With HSE, we obtain for gold at an interstitial site (Au(i)) in bixbyite La2O3 (remark: the guest may have taken a host atom's site; this charge state isn't settled) a nearest-neighbour Au–O distance, charge state -1 of 2.49 Å and a nearest-neighbour Au–O distance, charge state -2 of 2.54 Å. Calculations on gold on the lead site (Au(Pb)) in tetragonal PbTiO3 (P4mm) with HSE yield a nearest-neighbour Au–O distance, charge state +1 of 1.96 Å, an Au off-site displacement, q = +1 of 1.33 Å, a nearest-neighbour Au–O distance, charge state -1 of 2.62 Å and an Au off-site displacement, q = -1 of 0.09 Å.